First-principles data

DLPNO-CCSD(T)/CBS//B3LYP-D4 plus ωB97M-V/SMD solvation run on breaking of the Ge-O bond in a cluster model of SiGe, GeH2(SiH3)-OH, on reaction with HF2⁻ in the aqueous phase, 3 further explicit waters, etchant at 1 mol/L, associative path (remark: this method missed its lab check; the change with temperature is unreliable) finished: log10 of the Eyring rate per bond in s⁻¹ (80 °C, 1 mol/L of etchant) = 1.7
transition-state theory on HSE06-D3(BJ)//r2SCAN+rVV10 with a CCSD(T) cluster correction run on H-passivated Si(110), reaction Ga(CH3)3(g) + H* → Ga(CH3)2* + CH4(g) (exchange with a surface group; the two bonds swap partners) at a surface Si atom, 1.25 nm² cell (remark: not checked against measurements) finished: log10 of the rate of crossing the barrier in s⁻¹ (from the gas at 1 Torr, per free site, 400 °C) = -8.4, log10 of the rate of crossing the barrier in s⁻¹ (from the gas at 1 Torr, per free site, 600 °C) = -6.3, log10 of the rate of crossing the barrier in s⁻¹ (from the gas at 1 Torr, per free site, 800 °C) = -5.0, log10 of the rate of crossing the barrier in s⁻¹ (from the gas at 1 Torr, per free site, 1000 °C) = -4.1, log10 of the rate constant of crossing the barrier in s⁻¹ (from the adsorbed state, 400 °C) = 0.5, log10 of the rate constant of crossing the barrier in s⁻¹ (from the adsorbed state, 600 °C) = 3.1
rev-vdW-DF2 run on Al(CH3CH(CH3)O)(CH3)(ads) on Al3Ti(110) with outermost Al layer (remark: this method missed its lab check) finished: formation energy (against Al(s), CH4(g), H2O(g) and H2(g)) = 0.20 eV
DD-RSH-CAM run on ordered In0.75Al0.25As [P-43m, cubic], Si interstitial, an ordered alloy (remark: a charge may not be stable; a lower state may be missing; the guest may have taken a host atom's site; a further charge may be stable; this method missed its lab check) finished: highest stable charge = 4 e
transition-state theory on rev-vdW-DF2//r2SCAN+rVV10 run on a-InGaZnO4 surface, OH coverage 6.9 nm⁻², reaction O-ZrCl3* + H2O → O-ZrCl2(OH)* + HCl (co-reactant's ligand exchange; following O-H* + ZrCl4 → O-ZrCl3* + HCl; the grafted Zr is bonded to one O and one OH of the surface), 1.16 nm² cell (remark: r2SCAN+rVV10 missed its lab check on barriers; a higher saddle may lie on the way; one patch of a glass that a learned potential made; other bonds change too; the products lie above the transition state; the reference surface relaxed to a lower form) finished: log10 of the rate constant of crossing the barrier in s⁻¹ (from the adsorbed state, 400 °C) = 6.5
rev-vdW-DF2 run on interstitial F in the Mo(110) subsurface, 1.8 F atoms/nm², most stable site 2.15 to 4.3 Å deep finished: vibrational frequency of F in the fixed host (lowest of three modes) = 360 cm⁻¹, vibrational frequency of F in the fixed host (middle of three modes) = 523 cm⁻¹, vibrational frequency of F in the fixed host (highest of three modes) = 531 cm⁻¹
HSE06 (partly with r2SCAN force constants) + T-matrix and Boltzmann transport run on germanium (Ge), substitutional Mo, neutral, 2 unpaired electrons, 1e20 defects/cm³ (remark: the same calculation in r2SCAN missed its lab check; leaves out scattering by the defect's spin or reorientation; from a small supercell, whose images affect the defect strongly) finished: mean phonon-defect scattering rate from the mass change alone (0.5 THz) = 0.0011 ns⁻¹, mean phonon-defect scattering rate from the mass change alone (1 THz) = 0.021 ns⁻¹, mean phonon-defect scattering rate from the mass change alone (1.5 THz) = 0.16 ns⁻¹, mean phonon-defect scattering rate from the mass change alone (2 THz) = 1.5 ns⁻¹, mean phonon-defect scattering rate from the mass change alone (3 THz) = 2.8 ns⁻¹, mean phonon-defect scattering rate from the mass change alone (4 THz) = 1.3 ns⁻¹
r2SCAN+rVV10 run on non-crystalline Si3N4 with 4.3 surface NH2 and 4.3 surface NH per square nanometer, reaction [C5H7O2]* + WCl5 → Cl* + [C5H7O2]WCl4 at a full inhibitor layer of acetylacetone (enol) (bound by Hacac + NH2* → C5H7O2* + NH3; 3.4 per nm²), less one molecule per cell,, 1.16 nm² cell (remark: one patch of a glass that a learned potential made; the slab has a lower form) finished: Bader charge of the reacting Si atom at the transition state = 3.07 e, Bader charge of the reacting O atom at the transition state = -1.21 e, Bader charge of the reacting W atom at the transition state = 2.31 e, Bader charge of the reacting Cl atom at the transition state = -0.56 e
transition-state theory on r2SCAN+rVV10 run on clean Ru(0001) surface, (2,4-dimethylpentadienyl)(ethylcyclopentadienyl)ruthenium adsorbed on a full inhibitor layer of 3-hexyne (bound by hexyne → C6H9* + ½ H2; 3.2 per nm²), less one molecule per cell,, 1.57 nm² cell (remark: not checked against measurements; with estimated vibrations) finished: log10 of the rate constant of molecular desorption in s⁻¹ (150 °C) = 12.7
r2SCAN+rVV10 run on α-cristobalite SiO2 (101) with silanol number α_OH = 4.9 nm⁻² (single silanols), O atom (in Cl3H2HfO3Sn; bonded to Sn and Hf; accepting an H bond from O) of the adsorbed product of the step Sn-O-H* + HfCl4 → Sn-O-HfCl3* + HCl (earlier: SnCl4 binds at O-H and loses Cl as HCl, then H2O replaces the grafted group's Cl with OH, releasing HCl (three times)), coverage 0.61 per nm² (remark: the product may have lower forms) finished: bond length O-Sn = 1.95 Å, bond length O-Hf = 1.97 Å, hydrogen-bond length from H to its acceptor (accepted from O) = 2.18 Å, height above the adsorbate-free surface's top heavy atom = 1.5 Å
LAK ΔSCF on r2SCAN geometries run on non-crystalline In-Ga oxide of metal composition In:Ga = 1:2, In atom (with a share of the trapped electrons; neighbours O at 2.20, 2.20, 2.22 and 2.40 Å; nearest metal Ga at 2.91 Å; 1.76 Å from the defect) at an O vacancy (charge 0; the missing O was bonded to 1 In and 3 Ga; nearest metals In at 1.8 Å, Ga at 1.9 Å, Ga at 2.3 Å, Ga at 2.3 Å and Ga at 3.2 Å) (remark: not checked against measurements; a learned potential made the glass) finished: core-level In 3d binding-energy shift (relative to its element's mean in the defect-free film) = -0.19 eV
r2SCAN on r2SCAN+rVV10 geometries run on freestanding (101)-oriented HfO2 thin film 4 cation layers thick, cut from the ferroelectric orthorhombic Pca2_1 phase, polar axis c, with 1 × (OH⁻ added on the positive face and H⁺ added on the negative face) per 36 Å² cell (remark: not checked against measurements) finished: surface energy (mean of both faces, relative to the crystal and free H2O at 0 K) = 1.31 J/m², energy relative to the bulk monoclinic (P21/c) phase and free H2O at 0 K = 804.2 meV per cation, energy of the crystal that it was cut from relative to the bulk monoclinic (P21/c) phase = 61.7 meV per cation, energy change from the bare film (per pair of charges put on the faces, taking up H2O, negative if favorable) = -2.902 eV
r2SCAN-D4//ωB97X-D3(BJ) run on e + WBr → W+ + Br- + e (ion-pair production, gas phase) (remark: not checked against measurements; includes a large, rough spin-orbit shift) finished: thermochemical threshold energy at 0 K = 8.23 eV
LAK + Landauer transport run on C at the asymmetric 31° grain boundary (-5 -3 4)/(-3 2 1) in θ-CuAl2, lowest arrangement found, 3.63 solute atoms per nm² (remark: the same calculation in r2SCAN missed its lab check on pure metals' clean boundaries; the solute changed the boundary's structure; a lower structure may exist) finished: specific resistance added to the clean boundary's = 0.238 fΩ m², specific resistance = 1.27 fΩ m², mean electron reflection probability (incident from the (-5 -3 4) grain) = 54.9 %, mean electron reflection probability (incident from the (-3 2 1) grain) = 53.5 %, Landauer conductance per area = 0.4258 ×10¹⁵ S/m²
PBE0-D3(BJ) on r2SCAN+rVV10 geometries run on a-Si4O5N2, one NO molecule, at one cell's bottleneck, in a ring of 6 Si, 1 N and 5 O atoms, centred 1.97 Å from the nearest atom of the undisturbed glass, closest contact N to O 2.33 Å (remark: not checked against measurements; a learned potential made the glass; the search can miss sites where the gas takes an electron or reacts) finished: barrier to permeation (highest point of the easiest path through the glass, relative to the free gas) = 1.47 eV, barrier to diffusion (highest point of the easiest path through the glass, relative to the lowest site) = 1.74 eV
B3LYP-D4/C-PCM with no outer waters run on Ce(OH)(H2O)7³⁺ (aq), dodecahedral, singlet finished: O-H bond length of the most positive H = 0.972 Å, zero-point energy = 471.1 kJ/mol, coordination number of Ce = 8